DFT results

| Compound | Symmetry | Case | Method | Remark | Result |
|---|---|---|---|---|---|
| monoclinic HfO2 | P21/c | P on O's site, on the O site with 4 Hf neighbours at a mean 2.20 Å, net spin 0 μB at charge +5 and 1 μB at charge +4, in a metastable form at charge +5 | HISS | it has rearranged away from the named sites; one charge is never the lowest (negative U); an unsure charge correction; one vibration describes it poorly; the host also self-traps holes; such barriers missed their lab check, and real ones can be far lower | hole capture barrier Eb (classical, CCD, initial charge state q = +4) 0.08 eV; activation barrier for capture of a hole at charge +4, Marcus model 0.01 eV |
| beta-Si3N4 | P63/m | Ge on Si's site next to a vacancy of N, on the N site with 3 Si neighbours at a mean 1.74 Å, net spin 0 μB at charge +1 and 1 μB at charge 0, in a metastable form at charge 0 | DFT (r2SCAN) | such barriers missed their lab check, and real ones can be far lower | classical electron-capture energy barrier from the crossing of the configuration-coordinate curves, initial charge +1 0.78 eV; Marcus barrier for conduction-band electron capture by the +1 charge state 0.64 eV; hole capture barrier Eb (classical, CCD, initial charge state q = 0) 1.38 eV; activation barrier for capture of a hole at charge 0, Marcus model 1.19 eV |